| crystal | space group | case | functional | surface energy [J m-2] |
|---|---|---|---|---|
| GaAl$_3$As$_2$Sb$_2$ | #156 | (11$\bar{2}$0) facet, slab thickness = 4.2 Å | HSE06 hybrid DFT | 0.47 |